- amorphous InZnO_x (In/Zn = 1/2), O atom (bonded to 2 In and 2 Zn; 2.62 Å from the defect) at interstitial H (charge -1; as a hydroxyl; nearest metals Zn at 2.5 Å, Zn at 2.5 Å, Zn at 2.6 Å, Zn at 2.6 Å and In at 2.7 Å): DFT (r2SCAN) (remark: such values missed their lab check; a learned potential made the glass; it may ionize in a larger cell; metals trap two of the electrons, and in HSE06 such forms are almost never as stable as charge +1; the sign means little, as η is near 1) ¹⁷O C_Q 1.49 MHz, EFG asymmetry parameter η 0.91
- InGaZnO4 (amorphous, low density, 4.75 g/cm³), O atom (bonded to 2 In, 1 Ga and 1 Zn at 2.03 to 2.21 Å), defect-free, melt-quenched sample 1: DFT (r2SCAN) (remark: such values missed their lab check; a learned potential made the glass) ¹⁷O C_Q -1.52 MHz, EFG asymmetry parameter η 0.84
- amorphous oxide with a metal composition of In:Ga:Zn = 3:1:2, O atom (of a hydroxyl; neighbours Ga at 1.94 Å (which has 4 O), Zn at 2.25 Å (4 O), In at 2.27 Å (5 O); H at 0.974 Å; 0.97 Å from the defect) at interstitial H (charge -1; as a hydroxyl; nearest metals Ga at 2.5 Å, In at 2.8 Å, Zn at 2.8 Å, Zn at 3.2 Å and Ga at 3.3 Å): LAK on r2SCAN geometries (remark: such values missed their lab check; a learned potential made the glass; it may ionize in a larger cell; metals trap two of the electrons, and in HSE06 such forms are almost never as stable as charge +1) ¹⁷O C_Q -6.29 MHz, EFG asymmetry parameter η 0.44
- amorphous oxide with a metal composition of In:Ga:Zn = 4:1:1, O atom (bonded to 2 In and 1 Ga; 2.62 Å from the defect) at interstitial H (charge -1; as H on metal; nearest metals In at 1.8 Å, In at 2.0 Å, In at 2.4 Å, In at 3.2 Å and In at 3.6 Å): DFT (r2SCAN) (remark: such values missed their lab check; a learned potential made the glass; the structure isn't a minimum in HSE06; usually not the lowest form at this charge; includes a lasting rearrangement of the glass) ¹⁷O C_Q 5.03 MHz, EFG asymmetry parameter η 0.32